Computed values

We ran OFR2 on CoPt2Cu2 (#164) (-1.2% uniaxial deformation along [0001]) and found that its density of states N(E) averaged over approximately EF ± 0.2 eV is 0.761 states/eV per atom, its spin polarisation in the vicinity of the Fermi level is -51.86 % and its maximum spin magnetic moment on a single atom is 1.890 μ_B. We ran r2SCAN on MgHg3S2Se2 (#166) (same cell size and shape as MgPb3S2Se2) and found that its density of states N(E) averaged over approximately EF ± 0.2 eV is 0.467 states/eV per atom. We ran HSE12s on wilkmanite (Ni3Se4) (C2/m) and found that its density of states N(E) averaged over approximately EF ± 0.2 eV is 0.334 states/eV per atom. We ran LDA on PuGaSn (#191) and found that its density of states N(E) averaged over approximately EF ± 0.2 eV is 2.151 states/eV per atom, its spin polarisation in the vicinity of the Fermi level is 77.05 % and its maximum spin magnetic moment on a single atom is 4.901 μ_B. When Zr2TiCN2 (#156) (shear strain of +3.6% between the [0001] and [1-100] directions) is calculated with PBEsol, the density of states N(E) averaged over approximately EF ± 0.2 eV is 0.319 states/eV per atom, the strain energy per atom is 8.919 meV/atom and the stress in shear is 6.914 GPa. We ran optPBE-vdW on Fe4Pt5Ni (P4/mmm) and found that its density of states N(E) averaged over approximately EF ± 0.2 eV is 0.911 states/eV per atom, its spin polarisation in the vicinity of the Fermi level is -39.11 % and its maximum spin magnetic moment on a single atom is 2.896 μ_B. When La4PdAg3 (#25) is calculated with BLYP, the density of states N(E) averaged over approximately EF ± 0.2 eV is 1.028 states/eV per atom. We ran HSE06 on Rh4Co2In2BC (#139) and found that its density of states N(E) averaged over approximately EF ± 0.2 eV is 0.279 states/eV per atom, its spin polarisation in the vicinity of the Fermi level is -45.06 % and its maximum spin magnetic moment on a single atom is 1.835 μ_B. We ran HSE06 on AgZn5 (#65) and found that its density of states N(E) averaged over approximately EF ± 0.2 eV is 0.274 states/eV per atom and its ΔE relative to P-62m is 53.14 meV/atom. When YNi4Cd (#216) ((001) plane strained biaxially by +0.5%) is calculated with SCAN+rVV10, the density of states N(E) averaged over approximately EF ± 0.2 eV is 0.652 states/eV per atom. We ran r2SCAN+rVV10 on SnVMoS6 (P3m1) (at 2 GPa) and found that its density of states N(E) averaged over approximately EF ± 0.2 eV is 0.282 states/eV per atom, its spin polarisation in the vicinity of the Fermi level is 53.06 % and its maximum spin magnetic moment on a single atom is 1.275 μ_B. When MoZrCSi (#160) (3 GPa) is calculated with PBEsol, the density of states N(E) averaged over approximately EF ± 0.2 eV is 0.434 states/eV per atom and the mean Fermi velocity ⟨vF⟩ is 3.308 10⁵ m/s. When WPd2Pt (#139) ((001) plane strained biaxially by +3%) is calculated with r2SCAN, the density of states N(E) averaged over approximately EF ± 0.2 eV is 0.648 states/eV per atom, the mean Fermi velocity ⟨vF⟩ is 4.316 10⁵ m/s, the strain energy per atom is 29.59 meV/atom and the half-trace of the in-plane stress tensor (compression negative) is 9.644 GPa. We ran TPSS on Ni5Si (#189) (+2.25% uniaxial deformation along [11-20]) and found that its density of states N(E) averaged over approximately EF ± 0.2 eV is 1.255 states/eV per atom. When HfIrSi (#189) is calculated with PBEsol, the density of states N(E) averaged over approximately EF ± 0.2 eV is 0.461 states/eV per atom. We ran LDA (VWN) on TiZrBi (#129) and found that its density of states N(E) averaged over approximately EF ± 0.2 eV is 1.353 states/eV per atom. When Pb2ZnSnTe4 (R3m) is calculated with PBEsol, the density of states N(E) averaged over approximately EF ± 0.2 eV is 0.134 states/eV per atom. We ran LDA on W3Al (#123) and found that its density of states N(E) averaged over approximately EF ± 0.2 eV is 0.781 states/eV per atom. We ran HSE06 on LaCdIn (#186) and found that its density of states N(E) averaged over approximately EF ± 0.2 eV is 0.112 states/eV per atom. We ran r2SCAN on NaUS4 (#166) and found that its density of states N(E) averaged over approximately EF ± 0.2 eV is 0.733 states/eV per atom, its elastic constant C11 is 56.55 GPa, its elastic constant C12 is 112.2 GPa, its elastic constant C13 is 18.60 GPa, its elastic constant C33 is 29.18 GPa and its elastic constant C44 is 12.29 GPa. When RuZrNbN2 (#160) (-1% uniaxial deformation along [0001]) is calculated with TM, the density of states N(E) averaged over approximately EF ± 0.2 eV is 0.567 states/eV per atom. When MgRhCo2C (P4/mmm) is calculated with r2SCAN, the density of states N(E) averaged over approximately EF ± 0.2 eV is 0.501 states/eV per atom, the spin polarisation in the vicinity of the Fermi level is 3.88 % and the maximum spin magnetic moment on a single atom is 1.263 μ_B. We ran GAM on Al3MoRu2 (#123) and found that its density of states N(E) averaged over approximately EF ± 0.2 eV is 0.704 states/eV per atom, its shear modulus (VRH average) is 106.4 GPa, its E_VRH is 269.2 GPa, its elastic constant C11 is 295.5 GPa, its elastic constant C12 is 142.1 GPa and its elastic constant C13 is 145.0 GPa. When Ni2Ge (#189) is calculated with PBEsol, the density of states N(E) averaged over approximately EF ± 0.2 eV is 0.352 states/eV per atom and the ΔE relative to Pnma is 6.12 meV/atom.